Simulation summary

## monoclinic Ba2Pt6ZnGe (C2/m, monoclinic)
r²SCAN results
mean Bader charge (Ba): 1.37 e
mean Bader charge (Pt): -0.62 e
mean Bader charge (Zn): 0.44 e
mean Bader charge (Ge): 0.54 e

## Ag5SF5 (C2/m)
r²SCAN results
mean Bader charge (Ag): 0.83 e
mean Bader charge (S): -0.49 e
mean Bader charge (F): -0.73 e

## trigonal CsRbSn2Sb2 (P3m1, trigonal)
r2SCAN+rVV10 results
mean Bader charge (Cs): 0.69 e
mean Bader charge (Rb): 0.73 e
mean Bader charge (Sn): 0.00 e
mean Bader charge (Sb): -0.71 e

## tetragonal ordered Y2Mg0.5Zn0.5 (P4/mmm, tetragonal)
r²SCAN results
mean Bader charge (Mg): -1.00 e
mean Bader charge (Zn): -1.65 e